1. O vacancy near the interface of HfO2/SiO2 on Si(001) (model 2), 2.4 Å inside a-SiO$_{2}$, from interface 3, the second interface of SiO$_{2}$ with HfO$_{2}$, at a 2-fold Si-coordinated site: r2SCAN (remark: one site in one model; one charge is only metastable; the same calculation in HSE06 missed its lab check) transition level above valence band of Si (+2/0) -0.89 eV
2. dipalladium silicide (Pd$_{2}$Si) (P-62m, #189), Si self-interstitial: r2SCAN (remark: not checked against measurements; a lower path may exist; the crystal distorts easily, so it may depend on the cell) migration volume (in the basal plane) 9.9 Å³, magnitude of the saddle's imaginary frequency (in the basal plane) 2.2 THz
3. monoclinic zirconium(IV) oxide (P2$_{1}$/c, #14), Co dopant on a Zr site, charge 0, spin 5/2, about C1 symmetry, nucleus: Zr with 7 O at 2.05 to 2.26 Å, 3.8 Å from the atom with the most spin: DD-PBE0 on HSE06 geometries (remark: hardly checked against measurements for such a metal; the isotropic part is numerically unsure by about 3 MHz; the isotropic part lacks core polarization) isotropic ⁹¹Zr hyperfine coupling a -3.88 MHz
4. α-cristobalite SiO2(101) with 4.9 single silanols per nm², reaction O-TaCl3(OH)* + H2O → O-TaCl2(OH)2* + HCl (co-reactant's ligand exchange; following O-H* + TaCl5 → O-TaCl4* + HCl and then O-TaCl4* + H2O → O-TaCl3(OH)* + HCl; the grafted Ta is bonded to one O and one OH of the surface), 1.63 nm² cell: HSE06-D3(BJ)//r2SCAN+rVV10 with a ωB97M-V cluster correction (remark: not checked against measurements; includes a rearrangement of the surface) adsorption energy before reaction (negative if bound) -1.02 eV
5. solid Y(thd)3(bipy), hypothetical molecular crystal isostructural with its dysprosium counterpart, space group P-1, 2 formula units per primitive cell: rev-vdW-DF2 (remark: this method missed its lab check on differences between like compounds; this functional's sublimation energies depend on the pseudopotentials) static sublimation energy (no vibrations) 206.5 kJ/mol, sublimation enthalpy at 298 K 202.3 kJ/mol, energy to separate the crystal into unrelaxed molecules 224.8 kJ/mol, energy change of a free molecule on relaxing from its shape in the crystal -18.2 kJ/mol
6. amorphous gallium zinc oxide with an atomic Ga:Zn ratio of 1:2, Zn atom (bonded to 5 O at 1.95 to 2.32 Å), quenched structure 6, no defects: r2SCAN (remark: such values missed their lab check; a learned potential made the glass) quadrupole coupling C_Q of ⁶⁷Zn -22.5 MHz, field-gradient asymmetry η 0.57
7. a 2-atom Zn cluster on bare RuO2(110), lowest form found, unreacted with the surface: r2SCAN+rVV10 (remark: this method missed its lab check; the slab's magnetism may be an artefact) binding energy per atom against isolated adatoms (positive if bound) 0.62 eV, energy to detach one atom as an isolated adatom 1.25 eV, energy per atom relative to the bulk metal -0.21 eV, binding energy per atom against free atoms (positive if bound) 1.90 eV
8. (CH3)2NNH2* to N(CH3)2* + NH2* conversion on an acac-precovered Ru(0001) surface (2.5 acac per nm²), 1.59 nm² cell, acac: acetylacetonate: rev-vdW-DF2 (remark: this method missed its lab check on clean surfaces' barriers; any barrier to entering the layer is left out) energy of the transition state relative to the gas-phase reactant -0.61 eV
9. amorphous La2Si2O7, reaction Si-O + NH3 → Si-NH2 + H-O of one molecule with one Si-O bond, at one 1.64 Å bond picked for a low product, with the attacked Si bonded to 4 O, and the leaving O to 1 Si and 2 La at angles of 86° and 165° to the bond, at the transition state: r2SCAN+rVV10 (remark: a learned potential made the glass; other bonds change too) distance from the attacked Si to the leaving O 2.61 Å, distance from the attacked Si to the molecule's N 1.89 Å, distance from the molecule's N to the transferred H 1.03 Å, distance from the leaving O to the transferred H 2.11 Å
10. CHF$_{3}$ on an initially clean (10-10) surface of AlN, not dissociated, surface concentration 1.08E14 cm-2: ωB97M-V//r2SCAN+rVV10 (remark: not checked against measurements) adsorption energy (negative if bound) -0.83 eV
11. α-beryllium monoxide, La dopant on a Be site, charge state +1: HSE06 (partly with r2SCAN force constants) + T-matrix (remark: not checked against measurements; the defect's scattering is probably a little low; a charged defect's resonance can depend on the cell's size) lowest resonant phonon-scattering frequency (sharp or broad, from the scattering phase shifts) 2.7 THz
12. amorphous InGaZnO_x (In/Ga/Zn molar ratio 3/2/1), O atom (bonded to 1 In, 1 Ga and 1 Zn; 3.50 Å from the defect) at an O vacancy (charge +2; the missing O was bonded to 1 In and 2 Ga; nearest metals Ga at 1.9 Å, Ga at 2.1 Å, In at 2.1 Å, In at 3.3 Å and Ga at 3.5 Å): r2SCAN (remark: not checked against measurements; a learned potential made the glass; includes a lasting rearrangement of the glass; without the cell's charged background, about 0.2 eV higher per unit of positive charge; with the core hole its sign may differ) initial-state O 1s binding-energy shift (relative to its element's mean in the defect-free film) -0.12 eV, initial-state O 1s binding-energy shift (relative to the same atom without the defect) 0.08 eV
13. zinc-blende cadmium(II) telluride, Au dopant on a Cd site, charge -1, atom: Te with 1 Au at 2.75 Å and 3 Cd at 2.81 Å, 2.7 Å from the defect: r2SCAN Bader charge of Te (ground state) -0.43 e, change in the Bader charge of Te (from the perfect crystal) 0.17 e
14. aqueous cleavage of the Si-Sb bond of SiH2(OH)-SbH2 (a cluster model of antimony-doped silicon) by water (helped by H3PO4), 3 more waters included explicitly, 1 mol dm⁻³ etchant, proceeds directly with no adduct: ωB97M-V/C-PCM//B3LYP-D4 (remark: this method missed its lab check) Gibbs energy of the reactant complex relative to the separated reactants (25 °C) 30.9 kJ/mol, Gibbs energy of the first transition state relative to the separated reactants (Si-O forms, Si-Sb breaks and H transfer, 25 °C) 75.1 kJ/mol, Gibbs energy of the intermediate relative to the separated reactants (with the bond broken and a new group on the center, 25 °C) 53.4 kJ/mol, Gibbs energy of the second transition state relative to the separated reactants (H transfer, 25 °C) 65.1 kJ/mol, Gibbs energy of the product complex relative to the separated reactants (25 °C) -48.0 kJ/mol
15. the reaction Hf(HN(CH3)2)(N(CH3)2)Cp(NH)* → Hf(N(CH3)2)Cp(NH)* + HN(CH3)2* on Hf/N-terminated HfN(100): r2SCAN+rVV10//rev-vdW-DF2 (remark: the same calculation in rev-vdW-DF2 missed its lab check) activation barrier from the adsorbed reactant 0.20 eV
16. hydroxylated monoclinic HfO2(-111), with 2.3 terminal OH and 2.3 bridging OH per nm², reaction O-Ti(OiPr)3* + H2O → O-Ti(OH)(OiPr)2* + iPrOH (co-reactant's ligand exchange; following O-H* + Ti(OiPr)4 → O-Ti(OiPr)3* + iPrOH; the grafted Ti is bonded to two O of the surface), 1.31 nm² cell: transition-state theory on RPBE//r2SCAN+rVV10 (remark: r2SCAN+rVV10 missed its lab check on barriers; the barrier may be largely the molecule's release from another site) log10 of the rate of crossing the barrier in s⁻¹ (from the gas at 1 Torr, per free site, 300 °C) -7.8, log10 of the rate of crossing the barrier in s⁻¹ (from the gas at 1 Torr, per free site, 400 °C) -6.4, log10 of the rate constant of crossing the barrier in s⁻¹ (from the adsorbed state, 100 °C) -8.3, log10 of the rate constant of crossing the barrier in s⁻¹ (from the adsorbed state, 200 °C) -3.9, log10 of the rate constant of crossing the barrier in s⁻¹ (from the adsorbed state, 300 °C) -1.0, log10 of the rate constant of crossing the barrier in s⁻¹ (from the adsorbed state, 400 °C) 1.0
17. amorphous indium gallium oxide with an atomic In:Ga ratio of 2:1, O atom (bonded to 4 In; 3.65 Å from the defect) at an O vacancy (charge 0; the missing O was bonded to 2 In and 2 Ga; nearest metals Ga at 1.6 Å, In at 2.1 Å, Ga at 2.2 Å, In at 2.4 Å and Ga at 3.4 Å): r2SCAN (remark: such values missed their lab check; a learned potential made the glass; the structure isn't a minimum in HSE06; the sign means little, as η is near 1) quadrupole coupling C_Q of ¹⁷O -2.45 MHz, field-gradient asymmetry η 0.94
18. amorphous indium zinc oxide with an atomic In:Zn ratio of 5:1, O atom (bonded to 3 In; to 4 In and 1 Zn without the defect; 1.53 Å from the defect) at interstitial H (charge -1; as a hydroxyl; nearest metals Zn at 2.2 Å, In at 2.4 Å, In at 2.5 Å, In at 2.7 Å and In at 3.1 Å): r2SCAN (remark: such values missed their lab check; a learned potential made the glass; the structure isn't a minimum in HSE06; it may ionize in a larger cell; metals trap two of the electrons, and in HSE06 such forms are almost never as stable as charge +1; includes a lasting rearrangement of the glass) quadrupole coupling C_Q of ¹⁷O -1.38 MHz, field-gradient asymmetry η 0.42
19. two-step (AB) thermal ALD of Ir on single-crystal Ir(100), A = Ir(CH$_{2}$CHCH$_{2}$)(CO)$_{3}$, B = H$_{2}$, doses: 10 Pa for 2 s then 100 Pa for 10 s, with 5 s purges: a mean-field microkinetic model on rev-vdW-DF2 (worse than guessing on published processes) (remark: this model missed its lab check; the precursor already loosens a ligand as it lands; the model has no sink for the precursor's carbon, so any that stays limits growth; self-limited growth, with solid C favoured) net Ir growth per cycle (100 °C) 0.99 atoms/nm², net Ir growth per cycle (200 °C) 1.2 atoms/nm²
20. SiHI$_{2}$–H bond-breaking step SiH$_{2}$I$_{2}$* → SiHI$_{2}$* + H* on Si-terminated CoSi$_{2}$(111) with 1.8 PF$_{3}$ nm⁻² preadsorbed, supercell area of 1.12 nm²: harmonic transition-state theory on RPBE//rev-vdW-DF2 (remark: any barrier to entering the layer is left out) log10 of the reaction probability per collision from the gas (300 °C, if the layer doesn't block it) -11.7
21. a shorted capacitor of wurtzite Zn0.67Mg0.33O (0001) between Hf-ended HfN(111) electrodes, 8 cation planes thick, ordered alloy with zigzag chains of the rarer cation, rock-salt HfN strained to fit the film, single domain: LDA on r2SCAN+rVV10 geometries (remark: the same calculation in HSE06 missed its lab check; an interface reacted; carriers spilled into the film in r2SCAN+rVV10, so barriers and fields reflect a pinned band edge, not the interface) electron barrier (interface that the polarization points away from) -0.30 eV, electron barrier (interface that the polarization points toward) -1.00 eV, hole barrier (interface that the polarization points away from) 1.97 eV, hole barrier (interface that the polarization points toward) 2.67 eV
22. amorphous InGaZnO4, reaction Ga-O + CH3OH → Ga-OCH3 + H-O of one molecule with one Ga-O bond, at one 1.84 Å bond picked for a low transition state, with the attacked Ga bonded to 4 O, and the leaving O to 3 Ga at angles of 114° and 152° to the bond: transition-state theory on r2SCAN+rVV10 (remark: not checked against measurements; a learned potential made the glass; other bonds change too; includes the molecule's move from another atom, where it may react more easily; the attacked bond doesn't fully break; a higher saddle may lie on the way; no tunnelling or back reaction) log10 of the prefactor in s⁻¹ (including the zero-point term, 25 °C) 14.0, log10 of the prefactor in s⁻¹ (including the zero-point term, 400 °C) 13.1, log10 of the prefactor in s⁻¹ (including the zero-point term, 900 °C) 12.8
23. amorphous InGaZnO_x (In/Ga/Zn molar ratio 2/3/1), O atom (bonded to 1 In, 2 Ga and 1 Zn; 3.95 Å from the defect) at interstitial H (charge -1; as a hydroxyl; nearest metals In at 2.6 Å, Ga at 2.8 Å, In at 2.9 Å, Ga at 3.0 Å and In at 3.1 Å): LAK on r2SCAN geometries (remark: such values missed their lab check; a learned potential made the glass; metals trap two of the electrons, and in HSE06 such forms are almost never as stable as charge +1; includes a lasting rearrangement of the glass) quadrupole coupling C_Q of ¹⁷O -1.85 MHz
24. the gas-phase reaction La(OMe)3 → La(OMe)2 + OMe: a collision-limit estimate on PBE0-D3(BJ) (remark: not checked against measurements) log10 of an upper bound on the high-pressure rate constant in s⁻¹ (200 °C) -28.7, log10 of an upper bound on the high-pressure rate constant in s⁻¹ (300 °C) -20.5, log10 of an upper bound on the high-pressure rate constant in s⁻¹ (400 °C) -14.7